* Zn3Hg2GeP2Se4 (No. 115): r²SCAN crystal density 6.13 g cm⁻³, energy relative to competing phases 40 meV per atom, crystal binding energy relative to isolated atoms 2.61 eV per atom
* Ta4Ni5O15 (No. 148): r²SCAN crystal density 7.91 g cm⁻³, energy relative to competing phases 68 meV per atom, crystal binding energy relative to isolated atoms 6.32 eV per atom
* Nb2Ge (No. 62): r²SCAN crystal density 8.36 g cm⁻³, energy relative to competing phases -16 meV per atom, crystal binding energy relative to isolated atoms 6.09 eV per atom, density of states at the Fermi energy 0.37 per eV per atom
* AgCuPtPdNa2 (No. 2): GGA-PBEsol crystal density 8.28 g cm⁻³, energy relative to competing phases 31 meV per atom, density of states at the Fermi energy 0.37 per eV per atom
* SnZr4B2N2 (No. 59): r²SCAN crystal density 6.84 g cm⁻³, energy relative to competing phases 139 meV per atom, crystal binding energy relative to isolated atoms 6.53 eV per atom, density of states at the Fermi energy 0.35 per eV per atom
* Ca3MnFe12Ti16O48 (Fmm2): r2SCAN+U crystal density 4.72 g cm⁻³, energy relative to competing phases 43 meV per atom
* FeGa(AsO4)2 (C2/m): r2SCAN+U crystal density 4.89 g cm⁻³, energy relative to competing phases 13 meV per atom
* Ta2S3 (No. 194): r²SCAN crystal density 8.28 g cm⁻³, energy relative to competing phases -4 meV per atom, crystal binding energy relative to isolated atoms 6.17 eV per atom, density of states at the Fermi energy 0.19 per eV per atom